Compound, Symmetry, Method, Result
SiTeS, P21/c, r²SCAN+rVV10, band-gap shift per unit pressure -156 meV/GPa; calculated volumetric deformation potential of the energy gap 2.12 eV; calculated volume deformation potential of the minimum direct band gap 2.09 eV; bulk modulus −V(∂P/∂V) 13.6 GPa
Sc6Mg2N, "Fm-3m, #225", r2SCAN, principal EFG component Vzz at the Sc site -3.02 ×10²¹ V/m²; η of the EFG at Sc 0.00; magnitude of the Sc quadrupole coupling constant 16.1 MHz; highest zero-field quadrupole resonance frequency of the Sc nuclei 3.44 MHz; principal EFG component Vzz at the Mg site 0.00 ×10²¹ V/m²; principal EFG component Vzz at the N site 0.00 ×10²¹ V/m²
Pd4AgGa, Cmmm, r2SCAN, mean imaginary part of the interband dielectric function from 800 to 2500 nm 32
C3H7N3O3S, "P2_1/c, #14", r²SCAN+rVV10, E above hull 194 meV/atom; cohesive energy 4.30 eV per atom; density ρ 1.71 g/cc
ZrTaW4, "F-43m, #216", r2SCAN, PDOS(EF) of zirconium 4d orbitals per eV per atom of Zr 0.34; PDOS(EF) of tantalum 5d orbitals per eV per atom of Ta 0.36; PDOS(EF) of tungsten 5d orbitals per eV per atom of W 0.37
C6H8NO3P, "P2_1, #4", r²SCAN+rVV10, E above hull 132 meV/atom; cohesive energy 4.87 eV per atom; density ρ 1.61 g/cc
SrGdCuTe3, "Cmcm, #63", r²SCAN+rVV10, Gd 5d electron count per atom (filled states) 2.0; Gd 4f electron count per atom (filled states) 7.1; VBM-referenced center of mass of the occupied Gd 4f partial DOS -5.47 eV; Cu 3d electron count per atom (filled states) 9.8; VBM-referenced center of mass of the occupied Cu 3d partial DOS -2.18 eV; Te 5s electron count per atom (filled states) 1.8
Ag3Cr3TiS8, "Cm, #8", r²SCAN shifted to the HSE06 gap, refractive index at 25° from [001] at a wavelength of 589 nm 3.61; index of refraction at 589 nm along a principal axis tilted 24° from b 3.68; index of refraction at 589 nm along a principal axis tilted 40° from a 3.71
Ag2PuCl6, "P2_1/c, #14", r²SCAN+rVV10, electron effective mass for density of states calculations 8.3 m_e; effective density of states at the conduction band edge at 300 K 6e+20 cm⁻³; energy distance to the next-lowest conduction band with the same spin orientation 0.00 eV; energy separation to the opposite-spin conduction band minimum 1.26 eV; hole eff. mass 3.7 m_e; hole DOS effective mass 5.5 m_e
Pr2(C2O4)(HPO3)2·4H2O, P-1, r2SCAN, Pr 5d electron count per atom (filled states) 1.1; VBM-referenced center of mass of the occupied Pr 5d partial DOS -3.27 eV; H 1s electron count per atom (filled states) 0.5; VBM-referenced center of mass of the occupied H 1s partial DOS -5.36 eV; C 2p electron count per atom (filled states) 1.8; VBM-referenced center of mass of the occupied C 2p partial DOS -6.03 eV
NiPdPt2, R3m, r2SCAN, magnetization M 0.47 Bohr magnetons per atom
Y6GeAs3S2, "C2/m, #12", r2SCAN, unscreened Drude plasma energy 3.21 eV; minimum Drude plasma frequency over polarization directions 3.11 eV; lowest plasmon energy 16.54 eV; total solar absorptance of an opaque surface 65 %; daylight transmittance of a 10 nm film 49 %; hyperbolic bandwidth 0.00 eV